Task: estimate the r²SCAN result for Ca3PBr3 [Pm-3m].
Answer: orientationally averaged effective hole mass (harmonic average) 0.454 m_0

Task: estimate the GGA-PBEsol result for zirconium tin sulfide (ZrSnS4) [I-4] (remark: doubtful).
Answer: orientationally averaged effective hole mass (harmonic average) 1.053 m_0

Task: estimate the GGA-PBEsol result for rubidium cadmium oxide (Rb2CdO2) [Ibam] (remark: doubtful).
Answer: orientationally averaged effective hole mass (harmonic average) 2.440 m_0

Q: What does PBEsol+U+SOC give for Cu2MnSiSe4 [I-42m]?
A: The orientationally averaged effective hole mass (harmonic average) is 0.277 m_0, the maximum site-projected spin moment is 4.531 Bohr magnetons and the maximum absolute local orbital moment is 0.007 Bohr magnetons.